DFT results

Compound	Symmetry	System	Theory	Result
strontium dicarbide-II	-	-3% uniaxial strain along [001], other dimensions held	DFT-PBE	minimum optical phonon frequency ω_min at the Γ point (imaginary modes negative) 57.56 cm-1; mean clamped-ion dielectric constant 3.588; polarization-averaged long-wavelength refractive index 1.894
tetragonal Ge3 Nb1 Si3 W2	I4mm, no. 107	-2% biaxial strain in the (100) plane	DFT-PBEsol	density of states within about 0.2 eV of the Fermi energy 0.234 states/eV per atom; half-trace of the in-plane stress tensor (compression negative) -8.036 GPa
tetragonal Cd1 Pb1 S2	P4̄m2, no. 115	-	DFT (LDA)	calculated density 5.596 g/cm³; mean NN distance 2.584 angstrom; lattice constant a 4.254 angstrom; unit cell dimension c 6.292 angstrom; mean Pb-site bond distance (CN = 4) 2.788 angstrom
rhombohedral Al1 As1 In1 P1	R3m, no. 160	-	HSEsol	calculated E_gap 1.74 eV
monoclinic Ge1 O8 Si1 Sn2	C2/m, no. 12	-	DFT-PBEsol	average electron effective mass 0.23 m₀
hexagonal ordered Ta₀.₅Nb₀.₅C	P6̄, no. 174	-	PET-OMAD-S (machine-learned potential)	Voigt–Reuss–Hill shear modulus 124.4 GPa; Hill Young's modulus E_H 323.0 GPa; C11 404.6 GPa; C12 212.0 GPa; C13 148.6 GPa; C33 586.9 GPa
cubic BaTiO3	Pm-3m	+2.4% biaxial strain in the (001) plane, other dimensions held	PET-OMat-S (machine-learned potential)	strain energy E_s 16.41 meV per atom; half-trace of the in-plane stress tensor (compression negative) 7.840 GPa
perovskite-type rubidium niobate	Amm2, no. 38	-	HSE06@PBE	calculated smallest valence-to-conduction band gap at the same k-point 4.819 eV